Crystal & Symmetry & Case & Theory & Remark & Result \\
\hline
TbH$_{2}$Br & R$\bar{3}$m & p-type conduction & r2SCAN + spin-orbit coupling & - & thermoelectric power (TEP) at 300 K with doping of 1e+18 per cubic centimetre 421 μV K⁻¹; thermoelectric power (TEP) at 300 K with doping of 1e+19 per cubic centimetre 224 μV K⁻¹; thermoelectric power (TEP) at 300 K with doping of 1e+20 per cubic centimetre 53 μV K⁻¹ \\
Ti3Pd4Sb4 & I-42m & holes & r2SCAN + spin-orbit coupling & The undoped crystal's own electrons and holes change the coefficient by 10 μV/K or more up to 10¹⁸ per cm³ at 600 K and up to 10¹⁹ at 900 K, and the second set's often at heavier doping and lower temperature too. Those values hang on the gap, and on giving electrons and holes the same relaxation time & thermoelectric power (TEP) at 300 K with doping of 1e+18 per cubic centimetre 628 μV K⁻¹; thermoelectric power (TEP) at 300 K with doping of 1e+19 per cubic centimetre 431 μV K⁻¹; thermoelectric power (TEP) at 300 K with doping of 1e+20 per cubic centimetre 241 μV K⁻¹; thermoelectric power (TEP) at 300 K with doping of 1e+21 per cubic centimetre 93 μV K⁻¹ \\
BaSrCr$_{2}$O$_{8}$ & R$\bar{3}$ & p-type conduction & HSE06 + spin-orbit coupling & - & thermoelectric power (TEP) at 300 K with doping of 1e+18 per cubic centimetre 779 μV K⁻¹; thermoelectric power (TEP) at 300 K with doping of 1e+19 per cubic centimetre 580 μV K⁻¹; thermoelectric power (TEP) at 300 K with doping of 1e+20 per cubic centimetre 383 μV K⁻¹; thermoelectric power (TEP) at 300 K with doping of 1e+21 per cubic centimetre 191 μV K⁻¹ \\
YInWO$_{6}$ & P4$_{2}$nm & n-type carriers & HSE06 + spin-orbit coupling & - & thermoelectric power (TEP) at 300 K with doping of 1e+18 per cubic centimetre -658 μV K⁻¹; thermoelectric power (TEP) at 300 K with doping of 1e+19 per cubic centimetre -460 μV K⁻¹; thermoelectric power (TEP) at 300 K with doping of 1e+20 per cubic centimetre -264 μV K⁻¹; thermoelectric power (TEP) at 300 K with doping of 1e+21 per cubic centimetre -89 μV K⁻¹ \\
rock-salt silver monobromide & - & n-type carriers & r2SCAN + spin-orbit coupling & - & thermoelectric power (TEP) at 300 K with doping of 1e+18 per cubic centimetre -299 μV K⁻¹; thermoelectric power (TEP) at 300 K with doping of 1e+19 per cubic centimetre -124 μV K⁻¹; thermoelectric power (TEP) at 300 K with doping of 1e+20 per cubic centimetre -32 μV K⁻¹ \\
BaSrO$_{2}$ & R$\bar{3}$m & n-type carriers & r2SCAN + spin-orbit coupling & - & thermoelectric power (TEP) at 300 K with doping of 1e+18 per cubic centimetre -519 μV K⁻¹; thermoelectric power (TEP) at 300 K with doping of 1e+19 per cubic centimetre -323 μV K⁻¹; thermoelectric power (TEP) at 300 K with doping of 1e+20 per cubic centimetre -143 μV K⁻¹; thermoelectric power (TEP) at 300 K with doping of 1e+21 per cubic centimetre -37 μV K⁻¹ \\
AgCu2AsS4 & I-42m & electrons & HSE06 + spin-orbit coupling & - & thermoelectric power (TEP) at 300 K with doping of 1e+18 per cubic centimetre -336 μV K⁻¹; thermoelectric power (TEP) at 300 K with doping of 1e+19 per cubic centimetre -185 μV K⁻¹; thermoelectric power (TEP) at 300 K with doping of 1e+20 per cubic centimetre -108 μV K⁻¹; thermoelectric power (TEP) at 300 K with doping of 1e+21 per cubic centimetre -41 μV K⁻¹ \\
Li$_{3}$AuS$_{2}$ & Ibam & n-type carriers & r2SCAN + spin-orbit coupling & - & thermoelectric power (TEP) at 300 K with doping of 1e+18 per cubic centimetre -441 μV K⁻¹; thermoelectric power (TEP) at 300 K with doping of 1e+19 per cubic centimetre -248 μV K⁻¹; thermoelectric power (TEP) at 300 K with doping of 1e+20 per cubic centimetre -90 μV K⁻¹; thermoelectric power (TEP) at 300 K with doping of 1e+21 per cubic centimetre -16 μV K⁻¹ \\
NiSi$_{64}$ & P$\bar{4}$3m & p-type conduction & r2SCAN + spin-orbit coupling & The undoped crystal's own electrons and holes change the coefficient by 10 μV/K or more up to 10¹⁸ per cm³ at 600 K and up to 10¹⁹ at 900 K, and the second set's often at heavier doping and lower temperature too. Those values, of which some even have their sign reversed, hang on the gap, and on giving electrons and holes the same relaxation time. HSE06 gives these bands a gap of 0.98 eV & thermoelectric power (TEP) at 300 K with doping of 1e+18 per cubic centimetre 588 μV K⁻¹; thermoelectric power (TEP) at 300 K with doping of 1e+19 per cubic centimetre 390 μV K⁻¹; thermoelectric power (TEP) at 300 K with doping of 1e+20 per cubic centimetre 196 μV K⁻¹; thermoelectric power (TEP) at 300 K with doping of 1e+21 per cubic centimetre 1 μV K⁻¹ \\
disilver sulfate & I$\bar{4}$2m & p-type conduction & r2SCAN + spin-orbit coupling & - & thermoelectric power (TEP) at 300 K with doping of 1e+18 per cubic centimetre 515 μV K⁻¹; thermoelectric power (TEP) at 300 K with doping of 1e+19 per cubic centimetre 319 μV K⁻¹; thermoelectric power (TEP) at 300 K with doping of 1e+20 per cubic centimetre 140 μV K⁻¹; thermoelectric power (TEP) at 300 K with doping of 1e+21 per cubic centimetre 38 μV K⁻¹ \\
PbPtF$_{6}$ & R$\bar{3}$m & p-type conduction & r2SCAN + spin-orbit coupling & - & thermoelectric power (TEP) at 300 K with doping of 1e+18 per cubic centimetre 750 μV K⁻¹; thermoelectric power (TEP) at 300 K with doping of 1e+19 per cubic centimetre 552 μV K⁻¹; thermoelectric power (TEP) at 300 K with doping of 1e+20 per cubic centimetre 354 μV K⁻¹; thermoelectric power (TEP) at 300 K with doping of 1e+21 per cubic centimetre 157 μV K⁻¹ \\
Sr$_{2}$HfS$_{4}$ & Pbam & n-type carriers & r2SCAN + spin-orbit coupling & - & thermoelectric power (TEP) at 300 K with doping of 1e+18 per cubic centimetre -492 μV K⁻¹; thermoelectric power (TEP) at 300 K with doping of 1e+19 per cubic centimetre -297 μV K⁻¹; thermoelectric power (TEP) at 300 K with doping of 1e+20 per cubic centimetre -131 μV K⁻¹; thermoelectric power (TEP) at 300 K with doping of 1e+21 per cubic centimetre -46 μV K⁻¹ \\
Bi$_{2}$InS$_{4}$F & C2/m & n-type carriers & HSE06 + spin-orbit coupling & - & thermoelectric power (TEP) at 300 K with doping of 1e+18 per cubic centimetre -558 μV K⁻¹; thermoelectric power (TEP) at 300 K with doping of 1e+19 per cubic centimetre -361 μV K⁻¹; thermoelectric power (TEP) at 300 K with doping of 1e+20 per cubic centimetre -170 μV K⁻¹; thermoelectric power (TEP) at 300 K with doping of 1e+21 per cubic centimetre -42 μV K⁻¹ \\
Cd2SnGeAs4 & I-4 & electrons & HSE06 + spin-orbit coupling & - & thermoelectric power (TEP) at 300 K with doping of 1e+18 per cubic centimetre -106 μV K⁻¹; thermoelectric power (TEP) at 300 K with doping of 1e+19 per cubic centimetre -34 μV K⁻¹ \\
1:2 ordered perovskite barium zinc tantalum oxide & - & n-type carriers & r2SCAN + spin-orbit coupling & - & thermoelectric power (TEP) at 300 K with doping of 1e+18 per cubic centimetre -495 μV K⁻¹; thermoelectric power (TEP) at 300 K with doping of 1e+19 per cubic centimetre -300 μV K⁻¹; thermoelectric power (TEP) at 300 K with doping of 1e+20 per cubic centimetre -136 μV K⁻¹; thermoelectric power (TEP) at 300 K with doping of 1e+21 per cubic centimetre -79 μV K⁻¹ \\
beta-trilithium tantalate & C2/c & n-type carriers & r2SCAN + spin-orbit coupling & - & thermoelectric power (TEP) at 300 K with doping of 1e+18 per cubic centimetre -635 μV K⁻¹; thermoelectric power (TEP) at 300 K with doping of 1e+19 per cubic centimetre -438 μV K⁻¹; thermoelectric power (TEP) at 300 K with doping of 1e+20 per cubic centimetre -254 μV K⁻¹; thermoelectric power (TEP) at 300 K with doping of 1e+21 per cubic centimetre -120 μV K⁻¹ \\